Simulation summary

According to rev-vdW-DF2, RhCp(CO)2 adsorbed on Rh(211) precovered with 7.3 CO per nm² (1.78 nm² cell) has a shortest bond from adsorbate Rh to surface Rh of 2.63 Å, a shortest bond from adsorbate C to surface Rh of 2.06 Å, a longest Rh-C bond length within the adsorbate of 2.25 Å, a longest C-C bond length within the adsorbate of 1.47 Å and a longest C-O bond length within the adsorbate of 1.21 Å.